Computed values

hexagonal gallium nitride, beryllium-indium pair (Be(Ga)–In(Ga)), charge 0, spin 1/2, about C1 symmetry, nucleus: Ga with 4 N at 1.93 to 1.95 Å, 1.94 Å from the atom with the most spin / PBEsol on HSE06 geometries / ⁶⁹Ga quadrupolar coupling constant CQ: 12.5 MHz / net spin within the atom's Voronoi cell: -0.001 electrons
corundum (alumina), carbon-gallium pair (C(O)–Ga(Al)), charge +3, spin 1/2, about C1 symmetry, nucleus: Ga with 5 O at 1.91 to 2.05 Å and 1 C at 2.12 Å, part of the defect, 2.12 Å from the atom with the most spin / PBEsol on HSE06 geometries / ⁶⁹Ga quadrupolar coupling constant CQ: 18.7 MHz / net spin within the atom's Voronoi cell: 0.037 electrons
monoclinic zirconia, gallium-fluorine pair (Ga(Zr)–F(i)), charge -1, spin 1/2, about C1 symmetry, nucleus: Ga with 4 O at 1.90 to 1.97 Å, part of the defect, 3.56 Å from the atom with the most spin / HSE (remark: this charge is never the stable one) / ⁶⁹Ga quadrupolar coupling constant CQ: 23.6 MHz / nuclear quadrupole coupling asymmetry η: 0.16 / net spin within the atom's Voronoi cell: 0.000 electrons
monoclinic ZnGaInO4 in P2/m, technetium at the gallium position, Ga and Zn ordered in rows, charge 0, spin 2, about Cs symmetry, nucleus: Ga with 5 O at 1.84 to 2.23 Å, 3.41 Å from the atom with the most spin, mean of 2 alike / PBEsol on HSE06 geometries / ⁶⁹Ga quadrupolar coupling constant CQ: 14.0 MHz / net spin within the atom's Voronoi cell: 0.017 electrons
beta-Ga2O3 in C2/m, Zn on Ga's site next to interstitial Li, charge +2, spin 1, on the Ga site with 4 O at a mean 1.84 Å, about Cs symmetry, nucleus: Ga with 4 O at 1.83 to 1.86 Å, 3.25 Å from the atom with the most spin / PBEsol on HSE06 geometries / ⁶⁹Ga quadrupolar coupling constant CQ: -17.9 MHz / net spin within the atom's Voronoi cell: -0.003 electrons
alpha-quartz silica, aluminum-gallium pair (Al(Si)–Ga(Si)), charge -1, spin 1/2, about C1 symmetry, nucleus: Ga with 4 O at 1.78 to 1.90 Å, part of the defect, 1.9 Å from the atom with the most spin / HSE / ⁶⁹Ga quadrupolar coupling constant CQ: 32.9 MHz / nuclear quadrupole coupling asymmetry η: 0.11 / net spin within the atom's Voronoi cell: -0.005 electrons / local s-channel spin population (PAW-sphere projection): -0.005 electrons / net p-electron spin within the atom's projector augmented-wave sphere: -0.010 electrons / d-projected spin magnetization within the atom's PAW sphere: 0.005 electrons